Sr5Ti4O13 member of the Ruddlesden-Popper homologous series, (001) film at -2% biaxial strain, space group Ccce | r2SCAN+rVV10 (remark: not checked against measurements) | oxygen character of the valence-band-edge states: 0.96 | Ti-projected weight of the conduction band edge: 0.95